Simulation summary

AlTi₃C (Cmcm, #63) | r2SCAN | real part of the dielectric constant at a wavelength of 633 nm 3.6 | imaginary dielectric function ε_2(633 nm) 19
CrB-type RuTh | r2SCAN | real part of the dielectric constant at a wavelength of 633 nm 1.9 | imaginary dielectric function ε_2(633 nm) 27
InSc₂YC (P4/mmm, #123) | r2SCAN | real part of the dielectric constant at a wavelength of 633 nm 15 | imaginary dielectric function ε_2(633 nm) 15
Al₃Pt₅La₂ (Ibam, #72) | r2SCAN | real part of the dielectric constant at a wavelength of 633 nm -4.4 | imaginary dielectric function ε_2(633 nm) 15
ReY₂B₆ (Pbam, #55) | r2SCAN | real part of the dielectric constant at a wavelength of 633 nm 11 | imaginary dielectric function ε_2(633 nm) 12
Ta2Nb10InSn3 (Pmmm) | r2SCAN | real part of the dielectric constant at a wavelength of 633 nm 0.53 | imaginary dielectric function ε_2(633 nm) 26
Al₃Ac₂Si (Pmm2, #25) | r2SCAN | real part of the dielectric constant at a wavelength of 633 nm 1.1 | imaginary dielectric function ε_2(633 nm) 19
Ga₂Ag₅Mg (I4/mmm, #139) | r2SCAN | real part of the dielectric constant at a wavelength of 633 nm -20 | imaginary dielectric function ε_2(633 nm) 6.8
Zn₉Pd₃Sr (C2/m, #12) | r2SCAN | real part of the dielectric constant at a wavelength of 633 nm -15 | imaginary dielectric function ε_2(633 nm) 12
SnGa₄Pd₃Ca₂ (P4̄m2, #115) | r2SCAN | real part of the dielectric constant at a wavelength of 633 nm -10 | imaginary dielectric function ε_2(633 nm) 11
Ag₅PdLa₆ (Cmmm, #65) | r2SCAN | real part of the dielectric constant at a wavelength of 633 nm -1.9 | imaginary dielectric function ε_2(633 nm) 11
ZnHf₄C₂As (P6̄m2, #187) | r2SCAN | real part of the dielectric constant at a wavelength of 633 nm 4.1 | imaginary dielectric function ε_2(633 nm) 8.9
SnY₃B (Pm3̄m, #221) | r2SCAN | real part of the dielectric constant at a wavelength of 633 nm 6.6 | imaginary dielectric function ε_2(633 nm) 17
Ca2Pt3GeSi4 (P-4m2) | r2SCAN | real part of the dielectric constant at a wavelength of 633 nm -5.0 | imaginary dielectric function ε_2(633 nm) 16
ScRhPtCu (Pmmm) | r2SCAN | real part of the dielectric constant at a wavelength of 633 nm 5.8 | imaginary dielectric function ε_2(633 nm) 30
SrZn2GaAl (I4mm) | r2SCAN | real part of the dielectric constant at a wavelength of 633 nm 5.6 | imaginary dielectric function ε_2(633 nm) 17